crystal  space group  system  method  CBM depth below vacuum [eV]
NiS2  -  sheet  TASK  4.20
ZnHgSSe  Pm  (010) face, 10.1-Å-thick slab  r²SCAN  4.35